{"compound": "trigonal K₃V₃O₈(011̄1)", "space_group": "P3̄m1", "method": "r2SCAN", "surface energy [J/m²]": 0.55}
{"compound": "monoclinic LiYO₂", "space_group": "P2₁/c", "method": "HSE06", "theoretical minimum direct band gap [eV]": 5.81}
{"compound": "monoclinic ScNb₄C₄(0 0 1)", "space_group": "C2/m", "method": "r2SCAN", "surface energy [J/m²]": 2.32}
{"compound": "rhombohedral In₃Se₄", "space_group": "R3̄m", "system": "wavelength: 633, thickness: 10", "method": "PBEsol", "⟨σ_abs⟩/V over the 400–700 nm band for a small sphere in H₂O [μm² per μm³]": 8.2, "⟨σ_abs⟩/V over the 700–1350 nm band for a small sphere in H₂O [μm² per μm³]": 8.68, "average interband ε2 from 800 to 2500 nm": 7.0}
{"compound": "corundum-type Ti2O3", "space_group": "R-3c", "system": "wavelength: 1000, thickness: 10", "method": "r2SCAN", "reflectance at 1000 nm [%]": 60, "localised surface plasmon Q factor (−ε1/ε2) for 1000 nm light": 0.33, "CIE 1976 lightness (L*)": 82, "redness (a*)": -13, "CIE 1976 colour parameter b*": 21, "C* value in CIELAB colour space": 24}
{"compound": "BaSiO3", "space_group": "R-3m", "system": "temperature: 300, mass of: O, mass: 1.0", "method": "Boltzmann equation in r2SCAN, with O's mass set to 1", "r2SCAN Boltzmann-transport lattice thermal conductivity κ_lat at 300 K, averaged over x, y and z, with the mass of one element artificially changed [W/m·K]": 9.10, "lattice thermal conductivity along the most conductive direction at 300 K (BTE, r2SCAN, atomic mass of one element changed) [W/m·K]": 12.05, "smallest principal component of the lattice thermal conductivity tensor at 300 K from the Boltzmann transport equation with r²SCAN and a modified mass for one element [W/m·K]": 7.62, "κL,max/κL,min at 300 K (r²SCAN, BTE, mass of one element modified)": 1.58, "direction-averaged κL at 300 K without isotope scattering (r2SCAN phonon BTE, modified atomic mass for one element) [W/m·K]": 9.20, "mean relative phonon linewidth at 300 K (BTE, r2SCAN, one element's mass changed) [%]": 3.94}
{"compound": "β-MnNi(1 1 0)", "method": "r2SCAN", "work function [eV]": 4.59}
{"compound": "rhombohedral CaMo₆S₈", "space_group": "R3̄", "method": "r2SCAN+rVV10", "ρ [g/cm³]": 5.26, "formation energy ΔEcp relative to the most competing phases [meV/atom]": -11, "cohesive energy [eV atom⁻¹]": 5.23, "electronic DOS g(EF) [per eV per atom]": 0.63}
{"compound": "orthorhombic Er₂AlS", "space_group": "Cmcm", "method": "Boltzmann equation in r2SCAN", "remark": "without scattering by electrons; metallic, and in good metals electrons carry most of the heat; the lattice part leaves out scattering by electrons, so may be too high", "κL,max/κL,min at 300 K (r2SCAN, BTE)": 1.74, "r2SCAN BTE phonon thermal conductivity κph in the direction of poorest heat conduction at 300 K [W/m·K]": 5.85, "isotropic average of the lattice thermal conductivity at 300 K at the r2SCAN level [W/m·K]": 8.25}
{"compound": "trigonal potassium aluminium molybdate (KAlMo₂O₈)", "space_group": "P3̄m1", "method": "HSE06", "net spin moment [Bohr magnetons per atom]": 0.00}
{"compound": "rankinite (tricalcium disilicate)", "system": "(1 0 2̄) surface plane", "method": "r2SCAN", "surface energy [J/m²]": 1.01}
{"compound": "Y2BC2", "space_group": "I4/mmm", "method": "PBEsol", "lowest optical phonon frequency at Γ [cm-1]": 133, "maximum zone-center phonon frequency without the nonanalytic correction [cm-1]": 1284, "root-mean-square vibrational frequency [cm-1]": 492}
{"compound": "tetragonal CuIn₂PSe₂", "space_group": "I4̄m2", "method": "HSE06+D3", "average volume per atom [Å^3/atom]": 24.1}
{"compound": "tetragonal CaAgF₄", "space_group": "I4/mcm", "method": "Boltzmann equation in r2SCAN", "remark": "without scattering by spins", "κL,max/κL,min at 300 K (r2SCAN, BTE)": 1.26, "r2SCAN BTE phonon thermal conductivity κph in the direction of poorest heat conduction at 300 K [W/m·K]": 3.74, "mean κ_lat at T = 300 K obtained by solving the phonon Boltzmann equation with r2SCAN force constants [W/m·K]": 4.07, "mean phonon thermal conductivity κph at 300 K and 20 nm grain size calculated with the r2SCAN functional [W/m·K]": 2.11}
{"compound": "tetragonal CaPr₂Si₂", "space_group": "P4/mbm", "method": "r2SCAN", "remark": "4f moments left out", "net spin moment [Bohr magnetons per atom]": 0.00}
{"compound": "monoclinic Ti₃TaC", "space_group": "C2/m", "method": "the bands' velocities (r2SCAN, with PBEsol's spin-orbit correction)", "plasma energy ħω_p (r2SCAN) [eV]": 2.27}